Simulation summary

When an O atom (bonded to 4 In; 3.77 Å from the defect) at an O vacancy (charge +2; the missing O was bonded to 1 In, 2 Ga and 1 Zn; nearest metals Ga at 2.1 Å, Ga at 2.2 Å, In at 2.5 Å, Zn at 2.8 Å and Ga at 3.7 Å) in amorphous InGaZnO4 with a low mass density of 5.53 g cm⁻³ is calculated with r2SCAN meta-GGA (remark: not checked against measurements; a learned potential made the glass; without the cell's charged background, about 0.2 eV higher per unit of positive charge; with the core hole its sign may differ), the O 1s BE shift (initial state only) vs. mean O BE of the defect-free film is -0.20 eV and the change in the atom's initial-state O 1s binding energy on introducing the defect is -0.04 eV.